Compound, Symmetry, Method, Remark, "E_mix (ref. ScPtSn and ScPdSn, both P6̄2m) [meV per atom]"
Sc₃PdPt₂Sn₃, #189, LDA (VWN), doubtful: it includes the strain energy of another functional's geometry, -9.286
Sc3Pd2PtSn3, P-6, DFT-PBEsol, doubtful: the cell and its end members may not have kept one structure, -5.480